Computed values

1. Li8SrAl4 in I4/mmm, (100) surface: r²SCAN γ<sub>surf</sub> 0.8 J/m^2
2. As1 Ba1 F1 Mn1 in P4/nmm, (113) face: r²SCAN (remark: perhaps lowered by a distortion) γ<sub>surf</sub> 0.9 J/m^2
3. Ni3 Rh1 Zr4 in Pmm2, (001) face, spin-unpolarized: r²SCAN γ<sub>surf</sub> 1.6 J/m^2
4. Hg1 Pm4 S2 in Cmcm, (130) face: r2SCAN+rVV10 γ<sub>surf</sub> 1.0 J/m^2
5. Ba2 La2 O5 in Pbam, (130) face: r²SCAN γ<sub>surf</sub> 0.7 J/m^2
6. Se1 Si2 in Cmcm, (001) face: r²SCAN (remark: perhaps lowered by a distortion) γ<sub>surf</sub> 0.9 J/m^2
7. Bi1 Ga1 Sn1 in I4mm, (107) face: r2SCAN+rVV10 (remark: perhaps lowered by a distortion) γ<sub>surf</sub> 0.5 J/m^2
8. Ag4 Se4 Sn1 in Cmcm, (110) face: r2SCAN+rVV10 γ<sub>surf</sub> 0.3 J/m^2
9. Ni1 O4 Te1 in P2/c, (010) face: r²SCAN γ<sub>surf</sub> 1.1 J/m^2
10. As3 Se2 in R-3m, (01-15) face: r2SCAN+rVV10 (remark: perhaps lowered by a distortion) γ<sub>surf</sub> 0.2 J/m^2
11. nine-layer rhombohedral BaRuO<sub>3</sub>, (20-25) face: r²SCAN γ<sub>surf</sub> 1.0 J/m^2
12. Os1 Ta1 Ti4 in C2/m, (101) face: r²SCAN γ<sub>surf</sub> 2.4 J/m^2